First-principles data

Within DFT (r2SCAN), AcCuO3 (Pm-3m, no. 221) is found to have a plasma frequency of 0.57 eV, a rms Fermi velocity of 1.75 ×10⁵ m/s and a resistivity times mean free path of 289 ×10⁻¹⁶ Ω m².